Task: estimate the hybrid DFT (HSE06) result for a neutral Al vacancy (site 3 of 3) in Nb2MoAl3N6 (P3m1) (48-atom cell, from the pure elements) (remark: doubtful: it includes the strain energy of another functional's geometry).
Answer: ΔE_f 6.23 eV

Task: estimate the r²SCAN+rVV10 result for the neutral Co self-interstitial in monoclinic niobium cobalt telluride NbCo2Te3 (P21/m, No. 11) (24-atom supercell, elemental reference states).
Answer: ΔE_f 0.39 eV

Task: estimate the hybrid DFT (HSE06) result for a neutral vacant Ti site in tetragonal zirconium titanium germanide Zr2TiGe2 (P4/mbm, No. 127) (30-atom supercell, elemental reference states) (remark: doubtful: it includes the strain energy of another functional's geometry).
Answer: ΔE_f 2.64 eV

Q: What does DFT (PBEsol) give for a neutral vacant In site (site 1 of 2) in orthorhombic ordered Sc0.5In0.5N (Pmmm, No. 47) (24-atom supercell, elemental reference states) (remark: doubtful)?
A: The ΔE_f is 4.66 eV.

Task: estimate the r²SCAN+SOC result for a neutral Zn-on-Ge antisite in tetragonal Ag2ZnGeTe4 (I-42m, No. 121) (32-atom supercell, elemental reference states) (remark: doubtful: it includes the strain energy of another functional's geometry).
Answer: ΔE_f -0.55 eV

Task: estimate the DFT (r2SCAN) result for a neutral vacant Hf site in orthorhombic hafnium titanium nickel silicide Hf2TiNi4Si4 (Immm, No. 71) (33-atom supercell, elemental reference states).
Answer: ΔE_f 4.32 eV

Q: What does DFT (r2SCAN) give for neutral H at an interstitial site in tetragonal ordered In0.8Ga0.2P (I-4, No. 82) (30-atom supercell, elemental reference states)?
A: The ΔE_f is 2.02 eV.

Task: estimate the DFT (r2SCAN) result for the neutral Rb self-interstitial in tetragonal ordered Cs0.75Rb0.25Br (I4/mmm, No. 139) (32-atom supercell, elemental reference states).
Answer: ΔE_f 1.78 eV